Formula	Space group	Case	Theory	Remark	Result
BaSr3Ti4O12	I4mm	Al on Ti's site	the study of a defect (r2SCAN, against HSE06's band edges, with one trapped carrier's self-interaction removed)	-	mid-gap defect formation energy in the most favourable chemical-potential limit 0.00 eV
PdTi15S32	R3m	(10-11) surface	r²SCAN	may be polar	surface energy σ 0.45 J m-2
N₃₂Nb₃₁Rh(210) slab	Pm-3m	-	r²SCAN	perhaps lowered by a distortion	surface energy σ 1.48 J m-2
Cl₃O₇Pr₃Si₂	P2₁	hydrogen interstitial defect	the study of a defect (r2SCAN+rVV10, against HSE06's band edges)	-	mid-gap defect formation energy in the most favourable chemical-potential limit 1.12 eV
Na₂O₃Re	P6₃/mcm	-	r2SCAN+rVV10	-	D_calc 5.87 g/cm^3; energy relative to the most stable decomposition products -39 meV atom⁻¹; cohesive energy per atom 4.99 eV per atom
Ac₃InSe₆	Cmc2₁	-	r2SCAN+rVV10	-	magnetic moment 0.00 Bohr magnetons per atom
La3Ga5O12	Ia-3d	Pt on Ga's site	the study of a defect (r2SCAN, against HSE06's band edges)	-	mid-gap defect formation energy in the most favourable chemical-potential limit 0.50 eV; E_form (lowest-energy defect site, midgap EF, growth conditions favouring the defect) 0.50 eV
C₃₂PtSi₃₁V₆₄	P-6m2	-	r²SCAN	-	average volume per atom 11.2 A^3/atom
NbMo	Pm-3m	(221) surface	r²SCAN	-	work function Φ 3.98 eV
K₃O₈P₂Sc	P-3m1	-	DD-r2SCANH	-	computed band gap 8.46 eV
Ca2Sn2As3P	C2	-	a fit to the RPA's screening (on r2SCAN's bands)	-	range-separation parameter of the model dielectric function 1.16 Å⁻¹
Ba₄In₂O	I4₁/amd	neutral barium-site vacancy, Ba-rich	r2SCAN+rVV10	-	defect formation energy 1.19 eV
HgPt₂S₃	P-3m1	-	r²SCAN	-	shear elastic modulus 27 GPa; modulus of elasticity in tension 71 GPa
orthorhombic perovskite CoO₃Tb	-	-	r2SCAN+rVV10	-	ΔHf -2.70 eV per atom
Al₆PdSr(112) slab	P4/mmm	-	r²SCAN	-	surface energy σ 1.20 J m-2
Sc2NiSi3	Fmmm	(111) surface	r²SCAN	-	CH₄ adsorption energy ΔE_ads in the molecular state from r2SCAN -0.16 eV
InLaRh	P-62m	-	r2SCANh	-	computed band gap 0.00 eV
NiSe	P4₂/m	-	r2SCAN+rVV10	-	shear elastic modulus 26 GPa; modulus of elasticity in tension 72 GPa
LiO₈TmW₂(011) slab	P2/c	-	r²SCAN	-	surface energy σ 0.59 J m-2
Cu₃P₁₂ReSi₈	P1	-	r²SCAN	-	average volume per atom 18.0 A^3/atom
Bi₈Cu₃Pr₄	P-4m2	-	r²SCAN	-	ΔHf -0.62 eV per atom
Zr10Ga3Bi3	P-62m	-	r²SCAN	-	magnetic moment 0.00 Bohr magnetons per atom
S₃SbSc₄	R-3m	-	r2SCAN+rVV10	-	bulk modulus B 97 GPa
CaMgAg	Pnma	(101) surface	r2SCAN+rVV10	-	work function Φ 3.07 eV
Cu₂Pd₅Sb	I4/mmm	-	r²SCAN	-	average volume per atom 14.7 A^3/atom
Ca3Co4Ge4	I-43m	-	r²SCAN	-	D_calc 5.58 g/cm^3; energy relative to the most stable decomposition products 19 meV atom⁻¹; cohesive energy per atom 4.13 eV per atom; total density of states (TDOS) at EF 0.52 per eV per atom
As₃SbTe₆(10-3) slab	P2₁/m	-	r2SCAN+rVV10	-	surface energy σ 0.21 J m-2
Y2Mo3O12	C2/c	-	r²SCAN	-	bulk modulus B 79 GPa
CrO₆SbZr	P4₂nm	-	r2SCAN+U	-	bulk modulus B 213 GPa
CuHfSi	I4/mmm	-	r²SCAN	-	ΔHf -0.65 eV per atom
MoSe7F48	R-3	(02-21) surface	r2SCAN+rVV10	-	surface energy σ 0.12 J m-2
MnO₃₂Sn₁₅	Fmmm	-	B3LYP	-	average volume per atom 12.2 A^3/atom